Task: estimate the r2SCAN+rVV10 result for Rb2HI (space group R-3m).
Answer: hole effective mass in the ab plane 5.9 m₀ and effective mass of holes in the c direction 32 m₀

Q: What does DFT (r2SCAN) give for GeNa (space group P2$_1$/c)?
A: The mean atomic volume is 25.1 Å3/atom.

Q: What does DFT (r2SCAN) give for Pd$_2$PtZn$_3$Zr$_3$ (space group P$\bar{6}$2m)?
A: The Fermi-level density of states g(E$_F$) in the presence of SOC is 0.57 per eV per atom.

Q: What does hybrid DFT (HSE06) give for FeIrNiO$_6$ (space group P$\bar{3}$1c)?
A: The calculated band gap in one spin channel is 0.92 eV.

Task: estimate the DFT (r2SCAN) result for GaLaNi$_2$P (space group P4/nmm).
Answer: shortest Ni–P bond length 2.26 Å, shortest Ni–Ga bond length 2.47 Å and shortest La–Ni bond length 3.08 Å

Task: estimate the DFT (r2SCAN) result for ordered MgZr$_{0.5}$Ti$_{0.5}$ (space group P4mm).
Answer: mean atomic volume 21.3 Å3/atom

Task: estimate the DFT (r2SCAN) result for IrPd$_2$Ta (space group Amm2).
Answer: n(Ta 5d) per atom summed over filled states 3.7, occupied Ta 5d band centre relative to E$_F$ -3.56 eV, n(Pd 4d) per atom summed over filled states 9.2, occupied Pd 4d band centre relative to E$_F$ -3.87 eV, n(Ir 5d) per atom summed over filled states 8.0 and occupied Ir 5d band centre relative to E$_F$ -3.30 eV

Q: What does DFT (r2SCAN) give for RhPd4Cu5 (space group P4/mmm)?
A: The average Bader charge of Rh is -0.17 e, the average Bader charge of Pd is -0.26 e and the average Bader charge of Cu is 0.25 e.

Q: What does DFT (r2SCAN) give for B$_2$C$_2$Mg (space group Pnnm)?
A: The rigidity modulus is 127 GPa, the modulus of elasticity is 296 GPa, the Poisson ratio is 0.16, the D$_{calc}$ is 2.53 g cm⁻³, the bulk modulus of elasticity is 123 GPa and the universal anisotropy is 3.3.

Q: What does DFT (r2SCAN) give for FrO$_8$Se$_2$Sm (space group P$\bar{3}$)?
A: The shortest Se–O bond length is 1.62 Å, the shortest Sm–O bond length is 2.31 Å and the shortest Fr–O bond length is 3.35 Å.

Q: What does DFT (r2SCAN) give for TaPd12Sn3 (space group P4/mmm)?
A: The volume-normalised absorption cross-section of a small spherical particle in water over 400–700 nm is 12 μm²/μm³ and the volume-normalised absorption cross-section of a small spherical particle in water over 700–1350 nm is 2.6 μm²/μm³.

Q: What does DFT (r2SCAN) give for HfRhRuTi (space group F$\bar{4}$3m)?
A: The imaginary part of the interband dielectric function at 3 eV is 19 and the imaginary part of the interband dielectric function at 5 eV is 14.